Crystal	Space group	Method	Formation energy [eV per atom]
Ni2 Pt1 Si1	I4/mcm, #140	PBEsol	-0.56
Cu1 In2	Fm-3m, #225	SevenNet-0 (machine-learned potential)	-0.01
C2 N1 V1 W2	Amm2, #38	SOGGA	-0.52
Ge1 Hg1 K2 Se4	I-42m, #121	HSE06	-0.80